DFT results

Compound & Space group & Case & Functional & Remark & Substitutional energy [eV] \\
\hline
Mg3Cu8In & P3m1, no. 156 & Ca-for-Mg substitution (next to 12 Cu, 1 In and 3 Mg), 1 in 9 & optB88-vdW & doubtful: it includes the strain energy of another functional's geometry & -0.09 \\
LiH2SeI & Pmma & As substituting for Se, 1 in 8 & LDA & doubtful: it includes the strain energy of another functional's geometry & 1.72 \\
Hf2Ta4C5 & C2/m, no. 12 & N-for-C substitution (next to 6 Hf), 1 in 15 & BEEF-vdW & doubtful: it includes the strain energy of another functional's geometry & -1.36 \\
La2AsTe & R3m, no. 160 & I-for-Te substitution, 1 in 13 & r²SCAN & - & 0.47 \\
HfNi2Cu & I4/mmm, no. 139 & Sc-for-Hf substitution, 1 in 8 & r²SCAN & - & 0.18 \\
W2NiB2 & Immm, no. 71 & C-for-B substitution, 1 in 14 & PET-MAD-S 1.6 (machine-learned potential) & - & 2.18 \\
Ga3Al2P3Sb2 & R3m, no. 160 & Si-for-Sb substitution (next to 4 Ga), 1 in 8 & GGA-PBEsol & - & 0.12 \\
Ca3LaPd4 & P4/mmm & Y substituting for Ca (next to 6 Ca and 8 Pd), 1 in 12 & r²SCAN & - & -0.62 \\
Ti2Si3 & Fmmm, no. 69 & Zr-for-Ti substitution (11-fold site), 1 in 12 & vdW-DF3-opt1 & doubtful: it includes the strain energy of another functional's geometry & -0.46 \\
Cu5Sn & F-43m, no. 216 & Cd-for-Sn substitution, 1 in 4 & GGA-PBEsol & - & 0.26 \\
In3Ga2Sb5 & F222 & Ge substituting for Sb (site 3 of 3), 1 in 15 & GGA-PBEsol & - & 0.61 \\
Ba2LaRuO6 & P-1, no. 2 & Br-for-O substitution (site 3 of 3), 1 in 18 & r²SCAN & not the ground state & 2.79 \\
BaIrP & P2_13, no. 198 & Sb-for-P substitution, 1 in 16 & GGA-PBEsol & - & 1.16 \\
VMnAl2 & P4/mmm, no. 123 & Co-for-Mn substitution, 1 in 8 & r²SCAN & doubtful: it includes the strain energy of another functional's geometry & 0.09 \\
Y2Pt3AlGe4 & P-4m2, no. 115 & In-for-Ge substitution (site 3 of 3), 1 in 16 & AM05 & doubtful: it includes the strain energy of another functional's geometry & 1.17 \\
Sn6Ge3Si5 & Cm, no. 8 & Ga-for-Sn substitution (site 3 of 6), 1 in 18 & r²SCAN & - & -0.37 \\